DFT results

compound; space group; case; functional; remark; surface energy [J/m2]
gamma-calcium orthogermanate; -; (010) slab; r2SCAN; -; 1.1
Na5Ca2; I4/mmm; (105) surface; r2SCAN; -; 0.3
Nb3Te2; I4/mmm; (001) surface; r2SCAN+rVV10; -; 0.2
BiIn3Te2; I4/mmm; (112) slab; r2SCAN+rVV10; -; 0.5
AgCuCdSnSe4; I-4; (110) slab; r2SCAN+rVV10; -; 0.5
Zn2SiTe4; I-4; (101) surface; r2SCAN+rVV10; may be polar; 0.6
Mg4Rh7As6; Im-3m; (110) surface; r2SCAN; -; 1.3
CaAg4Al8; I4/mmm; (211) slab; r2SCAN; -; 1.0